Calculated properties

We ran CCSD(T) with measured sublimation enthalpies and rev-vdW-DF2's formation energy of the solid on the reaction 1/2 [RhCl(PF3)2]2(g) + 4/3 Al(CH3)3(g) → RhAl(s) + 1/3 AlCl3(g) + 2 PF3(g) + 4 CH3(g) and found that its enthalpy of reaction at 298 K is 4.51 eV.
We ran r2SCAN ΔSCF on r2SCAN+rVV10 geometries on a surface Al atom (bonded to 2 F and 2 O, and to C of the adsorbate; 1.0 Å below the adsorbate-free surface's top heavy atom) beside intact adsorbed InMe3 on a-Al$_{2}$O$_{3}$ (7.2 F/nm²) (at a coverage of 0.90/nm²) (remark: its lab check passed, but had no case like this; one small patch, and a learned potential made the glass; the surface is metastable, as it has a lower form; its calibration, in a metal, may not carry over; at best metastable, as a reacted form is lower; a bond of the surface opens) and found that its Al 2p3/2 binding energy (referenced to the vacuum level of the adsorbate-free surface, calibrated to one measured line) is 81.03 eV.
When Bi on Ge's site in diamond-cubic Ge [Fd-3m] (charge +1) is calculated with HSE06, the onsite force constant Φ$_{ii}$ of the bismuth atom along any direction is 11.3 eV/Å².
We ran harmonic transition-state theory on rev-vdW-DF2 on the reaction MoO2Cl2* → MoO2Cl* + Cl* on Si-terminated tetragonal MoSi2(112) precovered with 12.1 O per nm² (1.24 nm² cell) (remark: this method missed its lab check on clean surfaces' barriers; the layer has a lower arrangement that the search missed; the saddle has no imaginary mode on a rigid slab; the surface itself rearranges; the layer rearranges into a higher form than its reference, and a lower one may exist; may include a further rebuilding of the surface; DFT didn't follow the whole path) and found that its decadic logarithm of the reactive sticking coefficient at 300 °C in the absence of blocking by the layer is -16.9.
We ran r2SCAN+rVV10 on the etch step CH2F2(g) → CH2F (on 1 Hf and 1 O) + F (on 1 Hf) (CH2F2 breaking its C-F bond) on m-HfO$_{2}$($\bar{1}$11), clean surface (surface area of 1.31 nm² per cell) (remark: not checked against measurements) and found that its E$_{ads}$ before reaction (negative = bound) is -0.88 eV and its energy change from the separated reactants to the product is -2.30 eV.
We ran a collision-limit estimate on ωB97M-V//PBE0-D3(BJ) on the gas-phase reaction [Y(NCO)3]2 → 2 Y(NCO)3 (remark: not checked against measurements; the dimer is a loose pair) and found that its log₁₀ of the upper-bound high-pressure-limit rate coefficient in s⁻¹ at 200 °C is -7.1, its log₁₀ of the upper-bound high-pressure-limit rate coefficient in s⁻¹ at 300 °C is -2.5 and its log₁₀ of the upper-bound high-pressure-limit rate coefficient in s⁻¹ at 400 °C is 0.6.
When an O atom (bonded to 4 Zn; 2.62 Å from the defect) at interstitial H (charge +1; as a hydroxyl; nearest metals Zn at 2.3 Å, Zn at 2.4 Å, Zn at 2.4 Å, Zn at 2.6 Å and Zn at 2.6 Å) in amorphous indium zinc oxide with an atomic In:Zn ratio of 1:3 is calculated with r2SCAN (remark: not checked against measurements; a learned potential made the glass; without the cell's charged background, about 0.2 eV higher per unit of positive charge; with the core hole its sign may differ), the O 1s binding energy shift without final-state effects, relative to the O average in the defect-free film is 0.12 eV and the initial-state ΔBE(O 1s) vs. the same atom without the defect is 0.02 eV.
When the reaction Al(N(CH3)2)(Me-amd)* → Al(Me-amd)* + N(CH3)2* on Al/Co-terminated CoAl(110) (Me-amd: N,N'-dimethylacetamidinate) is calculated with r2SCAN+rVV10//rev-vdW-DF2 (remark: the same calculation in rev-vdW-DF2 missed its lab check; the slab's lower magnetic state isn't used), the barrier height from the adsorbed reactant to the transition state is 0.58 eV.
When the TiSi(210) surface reaction CH$_{3}$CH* → CH$_{3}$C* + H* (Si-terminated slab, cell edges b < c < a) is calculated with rev-vdW-DF2, the d$_{TS}$(C-H), breaking bond is 1.65 Å, the absolute value of the transition-state imaginary frequency, frozen slab is 1011 cm-1, the Bader charge on the adsorbate in the transition state (net) is -1.38 e and the zero-point energy correction to the forward activation energy is -0.15 eV.
When the step along [1-10] on the (110) surface of cubic tantalum [Im$\bar{3}$m] (Ta atom coordinated by 13 atoms within 3.41 Å, non-reconstructed (7 7 $\bar{2}$) vicinal with single-height steps separating terraces of width 11.5 Å) is calculated with PBEsol, the atomic shift from the bulk-truncated position perpendicular to the vicinal plane (positive toward the vacuum) is 0.12 Å, the mean bond-length relaxation (d − d$_{bulk}$)/d$_{bulk}$ is -0.3 % and the mean energy of the filled d states (E$_{F}$ set to zero) is -1.77 eV.
When an O atom (bonded to 3 In and 1 Zn; 3.41 Å from the defect) at an O vacancy (charge +2; the missing O was bonded to 4 In; nearest metals In at 1.8 Å, In at 2.3 Å, In at 2.7 Å, In at 2.7 Å and In at 3.4 Å) in amorphous indium zinc oxide with an atomic In:Zn ratio of 1:1 is calculated with HSE06 on r2SCAN geometries (remark: such values missed their lab check; a learned potential made the glass; the structure isn't a minimum in HSE06; includes a lasting rearrangement of the glass), the ¹⁷O quadrupolar coupling constant C_Q is -4.43 MHz.
We ran r2SCAN on an O atom (neighbours Ga at 1.95 Å (which has 4 O), Zn at 2.05 Å (4 O), Ga at 2.14 Å (3 O), Ga at 2.19 Å (5 O); 2.92 Å from the defect) at an O vacancy (charge 0; the missing O was bonded to 2 Ga and 1 Zn; nearest metals Ga at 1.5 Å, Ga at 1.8 Å, Ga at 3.2 Å, Zn at 3.3 Å and Zn at 3.4 Å) in amorphous In-Ga-Zn oxide (In:Ga:Zn = 1:1:2) (remark: such values missed their lab check; a learned potential made the glass; includes a lasting rearrangement of the glass; the sign means little, as η is near 1) and found that its ¹⁷O quadrupolar coupling constant C_Q is -1.70 MHz and its asymmetry η$_{Q}$ of the quadrupole coupling tensor is 0.90.
When the isolated neutral Ar–La diatomic system (lowest electronic state obtained, classical binary collision, repulsive part of the potential only, energy in the centre-of-mass frame) is calculated with scalar-relativistic CCSD(T) (remark: not checked against measurements; less sure, as one determinant describes the pair poorly), the σ$_{MT}$(E = 100 eV) is 5.03 Å², the σ$_{MT}$(E = 300 eV) is 2.94 Å², the σ$_{MT}$(E = 1000 eV) is 1.44 Å² and the σ$_{MT}$(E = 3000 eV) is 0.705 Å².
When parallel-stacked bilayer BN sliding from the Ab Bc to the Ab Ca configuration (out-of-plane pressure of 8 GPa, stacking labeled bottom to top, anions in uppercase) is calculated with rev-vdW-DF2 (remark: the same calculation in r2SCAN+rVV10 missed its lab check; sensitive to the choice of valence shells), the Frenkel–Kontorova width of a shear-type domain wall is 3.89 nm.
When an O atom (bonded to 4 Ga; to 3 Ga without the defect; 3.50 Å from the defect) at an O vacancy holding one H (charge -1; as H on metal; the missing O was bonded to 3 Ga; nearest metals Ga at 1.6 Å, In at 1.8 Å, Ga at 2.1 Å, Ga at 3.1 Å and Ga at 3.4 Å) in amorphous indium gallium oxide with an atomic In:Ga ratio of 1:5 is calculated with r2SCAN (remark: such values missed their lab check; a learned potential made the glass; metals trap two of the electrons, and in HSE06 such forms are almost never as stable as charge +1), the ¹⁷O quadrupolar coupling constant C_Q is 2.53 MHz and the asymmetry η$_{Q}$ of the quadrupole coupling tensor is 0.45.
We ran ωB97X-D3(BJ) on gaseous SnH2F⁻ (singlet, anion of: fluorodihydridotin) and found that its Hirshfeld partial charge on tin is -0.17 e, its q$_{Hirshfeld}$ per H atom is -0.20 e and its Hirshfeld partial charge on fluorine is -0.43 e.
When a C atom (in C4H12N2Sn, which has no bond to the surface; bonded to 3 H and N; one of 4 alike) of reacted Sn(NMe2)4 (split into C4H12N2Sn (with no bond to the surface), C2H6N (on Si) and C3H9N (with CH3 from the slab, with no bond to the surface)) on TMS-functionalized α-cristobalite SiO$_{2}$(101) with 2.4 O-TMS and 2.4 OH per nm² (at a coverage of 0.61/nm²) is calculated with HSE06 ΔSCF on r2SCAN+rVV10 geometries (remark: not checked against measurements; one of several forms of this termination; other products may be lower), the shift in C 1s binding energy from that of C bonded to 3 H and N in tetrakis(dimethylamido)tin(IV) vapour is -1.08 eV.
We ran r2SCAN ΔSCF on an O atom (neighbours Ga at 1.87 Å (which has 4 O), Ga at 1.90 Å (4 O), Ga at 1.92 Å (4 O); 2.81 Å from the defect) at an O vacancy (charge 0; the missing O was bonded to 3 Ga; nearest metals Ga at 1.5 Å, Ga at 1.6 Å, Ga at 2.2 Å, Ga at 3.4 Å and Ga at 3.5 Å) in non-crystalline Ga$_{2}$O$_{3}$ (remark: not checked against measurements; a learned potential made the glass) and found that its E$_{B}$(O 1s) − ⟨E$_{B}$(O 1s, defect-free film)⟩ is 0.73 eV.
We ran PBE0-D3(BJ) on the gas-phase reaction Ti(NMe2)4(SMe2) → Ti(NMe2)4 + Me2S (remark: a ligand is only loosely held) and found that its Ti-S bond length to the leaving ligand in the reactant is 4.396 Å, its total Mayer-Wiberg bond order to the leaving ligand is 0.00, its QTAIM charge of the leaving ligand in the reactant is 0.00 e and its electronic dissociation energy to unrelaxed fragments is 26 kJ/mol.
When the gas-phase dissociation SnMe2I⁻ → SnMeI + CH3⁻ is calculated with ωB97M-V//ωB97X-D3(BJ) (remark: not checked against measurements), the D(0 K) is 3.82 eV.
When monoclinic B2 C1 I5 La4 [C2/m] (crystal structure from r²SCAN, cell edges b, c, a in order of increasing length) is calculated with r2SCAN (remark: without dispersion, so weakly bound layers or chains may lie too far apart), the resistivity scaling figure of merit ρλ (constant-λ approximation, from orientation-averaged σ) is 119 ×10⁻¹⁶ Ω m².
When gaseous SnCl(NEtMe) (name: chloro(ethylmethylamido)tin) is calculated with ωB97M-V//ωB97X-D3(BJ) (remark: not checked against measurements), the adiabatic electron affinity (AEA) is 0.89 eV.
We ran r2SCAN ΔSCF on HSE06 geometries on a Si atom (bonded to 1 O at 1.63 Å, 2 C at 1.78 to 1.91 Å and 1 N at 1.79 Å; 1.8 Å from the defect's centre; 0.8 Å into the 4H-SiC from the interface) at a C dangling bond (backed by three Si) (charge -1; 0.7 Å into the 4H-SiC from the interface) in a stack of nitrided SiO$_{2}$ layer on (11$\bar{2}$0)-oriented 4H-SiC (remark: atoms' shifts narrowly missed their lab check; one small model of the interface; the frozen core made Si's shifts 12% too large in test molecules) and found that its Si 2p binding energy shift with respect to the average in the interior of defect-free 4H-SiC is -0.17 eV.
We ran r2SCAN+rVV10 on Ruddlesden-Popper-type Sr$_{4}$Ti$_{3}$O$_{10}$ with hafnium substituting for 1 of the titanium atoms in 2 formula units (stress-free C2/m structure, axes of the undistorted Ruddlesden-Popper cell, a ≤ b) (remark: not checked against measurements) and found that its cell length a is 3.911 Å, its cell length b is 3.911 Å, its length of lattice vector c is 28.376 Å, its unit-cell volume per formula unit (V/Z) is 217.07 Å3 and its mean metal–anion–metal bridging angle between octahedra is 173.3 degrees.